1. amorphous InGaZnO4 (a-InGaZnO4), O atom (bonded to 2 In, 1 Ga and 1 Zn; 3.12 Å from the defect) at interstitial H (charge -1; as H on metal; nearest metals In at 1.7 Å, Ga at 2.4 Å, In at 2.6 Å, In at 3.1 Å and In at 3.2 Å): r2SCAN meta-GGA (remark: such values missed their lab check; a learned potential made the glass; usually not the lowest form at this charge; the sign means little, as η is near 1) ¹⁷O C_Q -2.61 MHz, EFG tensor asymmetry 0.99